Computed values

| Crystal | Space group | Case | Theory | Remark | Result |
|---|---|---|---|---|---|
| gas-phase reaction CH3CH2C(O)CHCHCCH → CHCCHCHCO + C2H5 | - | - | a collision-limit estimate on r²SCAN-D4//PBE0-D3(BJ) with Lindemann falloff | not checked against measurements | upper bound on the rate constant as log10(k/s⁻¹), 300 °C, 100 Pa N2 -4.4 |
| gas-phase reaction AlEt3(NCMe) → AlEt3 + MeCN | - | NCMe: acetonitrile | CCSD(T)//PBE0-D3(BJ) | - | reaction enthalpy for bond cleavage at 298 K 74.3 kJ mol⁻¹ |
| solid Co(C7H10N2)2(C8H5F3NO)2 (C7H10N2 has SMILES CN(C)c1ccncc1, C8H5F3NO has SMILES [O-]C(=Cc1ccccn1)C(F)(F)F) | - | P-1 molecular crystal with 1 formula unit in the primitive unit cell | rev-vdW-DF2 | - | density ρ 1.518 g/cc; wavenumber of the lowest-lying optical phonon at the Brillouin zone center 22 cm-1 |
| freestanding HfO2 membrane with (001) faces and 12 cation layers, derived from the polar oIII polymorph (Pca2_1) | - | c as the polar axis, uptake of 2 H2O per surface plus transfer of 1 H⁺ from the positive to the negative surface, cell area 26 Å² | r²SCAN+rVV10 | not checked against measurements; sensitive to the arrangement of H; the k-mesh can miss a band edge | ionization energy at the positive polar face 6.03 eV; ionization potential (IP) of the negative polar face 4.72 eV; electron affinity of the positive polar surface 1.95 eV; electron affinity (negative polarization face) 0.64 eV; calculated band gap (counting any surface states) 4.08 eV |
| SiH2(NEt2)2 adsorbed on bare α-quartz SiO2(0001), closed by siloxane bridges | - | coverage 0.70 × 10¹⁴ cm⁻², molecular state | r²SCAN+rVV10 | - | E_def(surface) 0.00 eV; deformation energy of the adsorbate 0.01 eV; interaction energy (E_int) of the distorted fragments, adsorbate and surface -0.57 eV; Ec^nl contribution to E_ads -0.45 eV |
| WC | P-6m2 | randomly placed C vacancies, 11.8 per 100 lattice sites, or 24% of the C sites | PBEsol | - | density of states at the Fermi level 0.39 states/(eV atom) |
| wurtzite GaN with Sc on 25% of the cation sites | - | (0001) film at -3% biaxial strain, one quasi-random Ga36Sc12N48 cell | r²SCAN+rVV10 | - | mean Born effective charge of Ga, ⊥ c 2.64 e; mean Born dynamical charge of Ga along [0001] or [001] (c axis) 2.78 e; mean Born effective charge of Sc, ⊥ c 3.08 e; mean Born dynamical charge of Sc along [0001] or [001] (c axis) 3.18 e; mean Born effective charge of N, ⊥ c -2.75 e; mean Born dynamical charge of N along [0001] or [001] (c axis) -2.88 e |
| Hf adatom on Mo(110) | - | - | r²SCAN+rVV10 | - | minimum adatom–Mo distance at the TS of the lowest-barrier hop 2.54 Å; zTS − z_top(clean) for the lowest-barrier hop 2.05 Å; Bader charge at the transition state for the most favourable hop 0.71 e; Hirshfeld spin moment (absolute value) of the diffusing adatom at the top of the lowest hopping barrier 0.00 Bohr magnetons |
| 4H-carborundum | P63mc, #186 | fluorine diffusing interstitially, path: the lowest for long-range travel within one plane, charge -1 | PBEsol | not checked against measurements | activation energy for migration 2.28 eV |
| the aqueous cleavage of the Si-O bond of Si(OSiH3)2(OH)-OSiH3 (a cluster model of SiO2) by water (helped by H2SO4) | - | 3 further explicit waters, etchant at 1 mol/L, its parts already together, associative path | ωB97M-V/C-PCM//B3LYP-D4 | this method missed its lab check | relative Gibbs energy of the pre-reactive complex (25 °C, separated reactants as zero) 33.4 kJ mol⁻¹; free energy of the Si–O bond-forming transition state TS1 relative to the isolated reactants at 25 °C 71.9 kJ mol⁻¹; relative Gibbs energy of intermediate 1 (adduct, 25 °C, separated reactants = 0) 70.8 kJ mol⁻¹; Gibbs free energy change from the separated reactants to the second intermediate, an adduct, at 25 °C 65.9 kJ mol⁻¹; relative Gibbs energy of TS3 (Si-O scission and H transfer, 25 °C, separated reactants = 0) 66.3 kJ mol⁻¹; ΔG of the product complex vs. separated reactants (25 °C) 46.3 kJ mol⁻¹ |
| Ga2O3 (amorphous) | - | Ga atom (bonded to 4 O; 2.99 Å from the defect) at an O vacancy (charge +2; the missing O was bonded to 3 Ga; nearest metals Ga at 2.6 Å, Ga at 2.8 Å, Ga at 2.8 Å, Ga at 3.0 Å and Ga at 3.2 Å) | r²SCAN | not checked against measurements; a learned potential made the glass; without the cell's charged background, about 0.2 eV higher per unit of positive charge; with the core hole its sign may differ | Ga 1s binding energy shift in the initial-state approximation, relative to the Ga mean in the pristine film 0.37 eV; Ga 1s BE shift (initial state only, same atom, defective minus pristine) 0.17 eV |
| Pca2₁ HfO2 with 6.25% Ce on the cation sites | - | (111) film, equibiaxial strain +2%, one SQS realization, cell contents Hf30Ce2O64 | r²SCAN+rVV10 | - | Born effective charge Z* of Ce (average) 5.42 e; Born effective charge Z* of Hf (average) 5.23 e; Born effective charge Z* of O (average) -2.62 e |
| gas-phase reaction ZrCp2(OiPr)2 → ZrCp2(OiPr) + OiPr | - | - | a collision-limit estimate on r²SCAN-D4//PBE0-D3(BJ) | not checked against measurements | log₁₀ of the upper-bound high-pressure-limit rate coefficient in s⁻¹ at 200 °C -21.6; log₁₀ of the upper-bound high-pressure-limit rate coefficient in s⁻¹ at 300 °C -14.2; log₁₀ of the upper-bound high-pressure-limit rate coefficient in s⁻¹ at 400 °C -9.0 |
| gas-phase dissociative ionization e⁻ + InEt(hmds) → InEt⁺ + hmds + 2 e⁻ | - | hmds: bis(trimethylsilyl)amido | ωB97M-V//ωB97X-D3(BJ) | not checked against measurements | thermochemical threshold at 0 K 9.08 eV |
| elementary step SiI2CH2CHCH2* → CH2CHCH2* + SiI2* on Si-terminated IrSi(011) (b < a < c setting) | - | - | r²SCAN+rVV10//rev-vdW-DF2 | not checked against measurements | surface reaction energy ΔE, each adsorbate in its own cell -0.48 eV |
| Ag_ad on free-standing ML phosphorene | - | - | r²SCAN+rVV10 | depends on the cell's size; such values missed their lab check | trap level Et − Ev (0/−) 1.26 eV; trap depth Ec − Et (0/−) -0.23 eV; (0/-1) transition level referenced to vacuum -3.93 eV |
| SiCl3CH3* → SiCl2CH3* + Cl* on Co/Si-terminated CoSi(100) | - | - | rev-vdW-DF2 | not checked against measurements; an adsorbed state has a lower form, perhaps behind a barrier | surface reaction energy ΔE, each adsorbate in its own cell -0.96 eV |
| unsupported (101) nanosheet comprising 5 cationic layers of m-ZrO2 (P21/c) | - | clean surface | r²SCAN+rVV10 | not checked against measurements | average bond length d_avg of surface O coordinated to 2 metal atoms 1.99 Å; mean net Bader charge of surface O coordinated to 2 metal atoms -1.27 e; average bond length d_avg of surface O coordinated to 3 metal atoms 2.14 Å; mean net Bader charge of surface O coordinated to 3 metal atoms -1.32 e; average bond length d_avg of surface O coordinated to 4 metal atoms 2.18 Å; mean net Bader charge of surface O coordinated to 4 metal atoms -1.37 e |
| reduced-density amorphous InGaZnO4 (ρ = 4.75 g cm⁻³) | - | In atom (bonded to 5 O at 2.00 to 2.27 Å), pristine, quenched model 5 | LAK on r²SCAN geometries | such values missed their lab check, which had only other elements; a learned potential made the glass | ¹¹⁵In C_Q -314 MHz |
| gas-phase dissociation AlMe(NCO) → Al(NCO) + CH3 | - | - | r²SCAN-D4//ωB97X-D3(BJ) | not checked against measurements | bond dissociation energy at 0 K 1.66 eV |
| (11-21)[1-100] symmetrical tilt boundary in hexagonal close-packed titanium | - | - | r²SCAN | a lower structure may exist | shortest titanium-titanium distance 2.73 Å |
| amorphous In-Zn oxide (In:Zn = 1:5) | - | O atom (bonded to 4 Zn; 3.08 Å from the defect) at an O vacancy (charge +2; the missing O was bonded to 4 Zn; nearest metals Zn at 1.7 Å, Zn at 2.1 Å, Zn at 2.9 Å, Zn at 2.9 Å and Zn at 3.0 Å) | r²SCAN | not checked against measurements; a learned potential made the glass; without the cell's charged background, about 0.2 eV higher per unit of positive charge; with the core hole its sign may differ | O 1s binding energy shift in the initial-state approximation, relative to the O mean in the pristine film -0.27 eV; O 1s BE shift (initial state only, same atom, defective minus pristine) 0.04 eV |
| an O vacancy in amorphous In-Ga-Zn oxide (In:Ga:Zn = 3:1:1) | - | 168-atom sample no. 2 | r²SCAN | a learned potential made the glass; not checked against measurements; the RPA puts such levels lower in energy | trap depth below EC of the (+2/0) level, with the energetically preferred site taken for each charge -0.97 eV |
| V_O with added N near the a-HfO2/a-InGaZn4O7 interface | - | 1.0 Å from interface 1 on the amorphous HfO2 side | r²SCAN | one site in one model; the defect moves or rebonds away from this site; a lower structure may be missing; not checked against measurements | energy required to remove the N atom to a free atom, with the Fermi level at the CBM of amorphous InGaZn4O7 1.99 eV |